Computed values

Task: estimate the HSE06 on a learned potential's paths result for diffusion of interstitial Al in cubic Al3InP4 (P-43m) (ion charge: 3, path: the easiest).
Answer: activation barrier for hopping 1.73 eV

Q: What does DFT-r2SCAN give for diffusion of interstitial Cu in rutile GeO2 (doubly positive, unpaired electrons: 1)?
A: The E_mig along [0 0 1] is 0.40 eV and the upper-bound migration barrier for 3D percolation is 2.27 eV.